Q: What does CHGNet 0.3.0 (machine-learned potential) give for the (001) surface plane of HfNbO4 [I41/a] (thickness t = 10.4 Å)?
A: The surface formation energy is 0.49 J m-2.

Task: estimate the PBE+D3(BJ) result for the (10-10) surface plane of SnO2 [P3121] (thickness t = 7.6 Å).
Answer: surface formation energy 0.97 J m-2

Task: estimate the LDA result for the (110) surface plane of KAlTi2O6 [Amm2] (thickness t = 4.3 Å) (remark: doubtful: it includes the strain energy of another functional's geometry).
Answer: surface formation energy 0.71 J m-2

Q: What does WC give for the (100) surface of MnVO4 [Pmn21] (8.6 Å film) (remark: doubtful: it includes the strain energy of another functional's geometry)?
A: The surface formation energy is 1.01 J m-2.

Task: estimate the PBEsol result for the (100) surface plane of Ga3Al2P3As2 [Imm2] (thickness t = 5.9 Å).
Answer: surface formation energy 0.89 J m-2

Task: estimate the PBEsol result for the (010) surface plane of TiCoSi [Pnma] (thickness t = 5.5 Å).
Answer: surface formation energy 2.74 J m-2

Q: What does rigid-ion Morse (force field) give for the (100) surface plane of ZrTiO4 [C2/m] (thickness t = 10.1 Å)?
A: The surface formation energy is 1.63 J m-2.

Q: What does revTPSS give for the (110) surface of YSc2In2N5 [I4mm] (9.4 Å film) (remark: doubtful: it includes the strain energy of another functional's geometry)?
A: The surface formation energy is 1.01 J m-2.